Computed values

compound & symmetry & method & result \\
\hline
CuNb$_2$Zr$_2$ & I4/mmm & DFT (PBEsol) & basal-plane ρλ 7.546 10⁻¹⁶ Ω m²; ρ$_0$ × λ (∥ c) 15.88 10⁻¹⁶ Ω m²; Hill-averaged Poisson ratio 0.367; aggregate compressional wave velocity V$_P$ 4.865 km/s; transverse sound velocity v$_t$ of the polycrystalline aggregate 2.232 km/s; θ$_D$ from elastic constants 285.2 K \\
GaPdRuHf & I-4m2 & r2SCAN meta-GGA & basal-plane ρλ 107.8 10⁻¹⁶ Ω m²; ρ$_0$ × λ (∥ c) 5.978 10⁻¹⁶ Ω m² \\